Computed values

Crystal; System; Method; Mean bond length from Ru to the ligand's alcohol O [Å]; Mean bond length from Ru to the ligand's carboxyl O [Å]; Mean bond length from Ru to water [Å]; Number of hydrogen bonds donated to the outer waters; Number of hydrogen bonds accepted from the outer waters
uncharged aqueous species [Ru(C4H3O6)(H2O)3]; "octahedral, doublet, ligand bound by 1 alcohol O and 2 carboxyl O, protonated at alcohol O; ligand, in any protonation state: L-tartrate"; B3LYP-D4/C-PCM with 12 explicit outer waters; 1.960; 2.045; 2.093; 5; 6
aqueous [Ru(C6H5O7)(H2O)3]; "octahedral, doublet, ligand bound by 1 alcohol O and 2 carboxyl O, protonated at carboxyl O; ligand, in any protonation state: citrate"; B3LYP-D4/C-PCM with 12 explicit outer waters; 1.935; 2.046; 2.099; 7; 5